{"formula": "L10 CoPt", "sg": "P4/mmm", "case": "spins alternating (110) planes", "xc": "DFT-PBE", "remark": "doubtful: it includes the strain energy of another functional's geometry", "ΔE vs. the FM-initialized calculation [meV per Co atom]": 352.4}
{"formula": "Al1 Co1", "sg": "No. 166", "case": "ISPIN = 1", "xc": "DFT (LDA)", "remark": "doubtful: it includes the strain energy of another functional's geometry", "ΔE vs. the FM-initialized calculation [meV per Co atom]": -13.83}